Calculated properties

With DFT (r2SCAN), we obtain for Ca₂LaInSi (I4mm) ((001) plane strained biaxially by -1.5%, remaining dimensions unchanged) a N(E) within ~0.2 eV of E_F of 0.925 states/eV per atom, an E_strain of 4.111 meV per atom and an average in-plane stress (σ_xx + σ_yy)/2 (tensile > 0) of -1.481 GPa.

With DFT (r2SCAN), we obtain for PdNi₂Cu₂In (P3m1) a N(E) within ~0.2 eV of E_F of 0.565 states/eV per atom.

With DFT (r2SCAN), we obtain for InPd6Te (P4/mmm) (+1% uniaxial strain along [110]) a N(E) within ~0.2 eV of E_F of 0.454 states/eV per atom, an E_strain of 0.622 meV per atom and a uniaxial stress (tension positive) of 1.178 GPa.

Calculations on Ru₇RhNi₂ (P3m1) with optB88-vdW yield a N(E) within ~0.2 eV of E_F of 0.997 states/eV per atom.

Calculations on Ba₂OsP₂ (I4/mmm) (pressurized to 1 GPa) with DFT (PBEsol) yield a N(E) within ~0.2 eV of E_F of 0.474 states/eV per atom, a spin polarisation in the vicinity of the Fermi level of -33.17 % and a maximum spin magnetic moment on a single atom of 0.263 Bohr magnetons.

With DFT (PBEsol), we obtain for V₂Nb₂Ge₃ (R3̄m) (fixed Ti₂Nb₂Ge₃ cell) a N(E) within ~0.2 eV of E_F of 1.020 states/eV per atom, a spin polarisation in the vicinity of the Fermi level of 57.49 % and a maximum spin magnetic moment on a single atom of 0.918 Bohr magnetons.

Calculations on Ru₄CuAl₃ (R3̄m) with LAK yield a N(E) within ~0.2 eV of E_F of 0.942 states/eV per atom.

Calculations on CaPdGa₂Ge (I4mm) with optB88-vdW yield a N(E) within ~0.2 eV of E_F of 0.355 states/eV per atom.

Calculations on YScGa₆ (P4/mmm) with DFT (LDA) yield a N(E) within ~0.2 eV of E_F of 0.401 states/eV per atom.

Calculations on Al₈Pb (I4/mmm) with DFT (PBEsol) yield a N(E) within ~0.2 eV of E_F of 0.416 states/eV per atom.

With DFT (PBEsol), we obtain for Ba4Mg3Zn (P4/mmm) (+1.2% biaxial strain in the (001) plane) a N(E) within ~0.2 eV of E_F of 0.822 states/eV per atom, an E_strain of 0.997 meV per atom and an average in-plane stress (σ_xx + σ_yy)/2 (tensile > 0) of 0.304 GPa.

Calculations on PdCoNiAuIn₆ (Pm) (-3% (001) biaxial strain) with DFT (r2SCAN) yield a N(E) within ~0.2 eV of E_F of 0.346 states/eV per atom and an average in-plane stress (σ_xx + σ_yy)/2 (tensile > 0) of -5.298 GPa.

With WC, we obtain for La2Pt2Ag (Cmmm) a N(E) within ~0.2 eV of E_F of 0.659 states/eV per atom.

Calculations on Rb₂IrBr₅ (P4/mmm) with DFT (LDA) yield a N(E) within ~0.2 eV of E_F of 0.591 states/eV per atom.

With DFT (r2SCAN), we obtain for Y₃RuPb₃Ge₂ (P6̄2m) (fixed Y₃RuGa₃Ge₂ cell) (remark: doubtful) a N(E) within ~0.2 eV of E_F of 0.416 states/eV per atom.

Calculations on Mo₆AlSi (P4/mmm) (fixed Fe₆AlSi cell) with WC yield a N(E) within ~0.2 eV of E_F of 0.678 states/eV per atom.

With v2-sregTM, we obtain for CrV₂CN₂ (I4/mmm) (remark: not the ground state) a N(E) within ~0.2 eV of E_F of 0.588 states/eV per atom, a spin polarisation in the vicinity of the Fermi level of -35.43 % and a maximum spin magnetic moment on a single atom of 1.791 Bohr magnetons.

With OFR2, we obtain for L12 trinickel silicide (+2.4% shear deformation between [110] and [001]) a N(E) within ~0.2 eV of E_F of 0.559 states/eV per atom, an average electron speed at the Fermi level of 1.527 10⁵ m/s, an E_strain of 2.746 meV per atom and a shearing stress of 3.532 GPa.

With LDA (VWN), we obtain for SrCaFeGeO₆ (F4̄3m) (fixed SrCaFeSnO₆ cell) a N(E) within ~0.2 eV of E_F of 0.204 states/eV per atom, a spin polarisation in the vicinity of the Fermi level of 69.84 % and a maximum spin magnetic moment on a single atom of 3.126 Bohr magnetons.

With DFT (r2SCAN), we obtain for MoRu₅ (Cmmm) a N(E) within ~0.2 eV of E_F of 1.039 states/eV per atom.

With DFT (r2SCAN), we obtain for Ni₄InSn₂Sb (I4/mmm) a N(E) within ~0.2 eV of E_F of 0.619 states/eV per atom.

With r2SCAN-L, we obtain for ordered NaSi₀.₇₅Ge₀.₂₅ (Pmm2) (+1% (010) biaxial strain) a N(E) within ~0.2 eV of E_F of 0.279 states/eV per atom.

With r2SCAN+rVV10, we obtain for WPd₄ (I4/m) (remark: doubtful: the average over energy may be far from the value at the Fermi level itself, and can even change the other way) a N(E) within ~0.2 eV of E_F of 0.698 states/eV per atom.

Calculations on TaPt2Al5 (I4/mmm) (on the lattice of TaNi2Al5) with r2SCAN+rVV10 yield a N(E) within ~0.2 eV of E_F of 0.368 states/eV per atom.

Calculations on Co₂Cu₃Pt₃ (Pm) with TASK yield a N(E) within ~0.2 eV of E_F of 0.642 states/eV per atom, a spin polarisation in the vicinity of the Fermi level of -53.72 % and a maximum spin magnetic moment on a single atom of 2.203 Bohr magnetons.

With SCAN, we obtain for TaSn (I4/mmm) a N(E) within ~0.2 eV of E_F of 0.717 states/eV per atom and an average electron speed at the Fermi level of 3.918 10⁵ m/s.

Calculations on PuGa2 (P6/mmm) (+1.5% biaxial strain in the (11-20) plane) with WC yield a N(E) within ~0.2 eV of E_F of 1.928 states/eV per atom, an average electron speed at the Fermi level of 1.463 10⁵ m/s, a spin polarisation in the vicinity of the Fermi level of 69.05 % and a maximum spin magnetic moment on a single atom of 4.990 Bohr magnetons.

With DFT (LDA), we obtain for rock-salt cadmium oxide a N(E) within ~0.2 eV of E_F of 0.235 states/eV per atom and an average electron speed at the Fermi level of 2.385 10⁵ m/s.

Calculations on La₃B₂C₂As₂ (C2/m) with HSE12 yield a N(E) within ~0.2 eV of E_F of 0.174 states/eV per atom.

Calculations on Rh₇Au₂ (P3̄1m) with vdW-DF-cx yield a N(E) within ~0.2 eV of E_F of 1.696 states/eV per atom.

Calculations on ZnTaNi₂ (P4/mmm) with LDA (VWN) yield a N(E) within ~0.2 eV of E_F of 0.591 states/eV per atom.

Calculations on Pt2Ni3Pb4 (P3m1) (-2.25% biaxial strain in the (0001) plane) with DFT (r2SCAN) yield a N(E) within ~0.2 eV of E_F of 0.502 states/eV per atom, an E_strain of 13.00 meV per atom and an average in-plane stress (σ_xx + σ_yy)/2 (tensile > 0) of -4.961 GPa.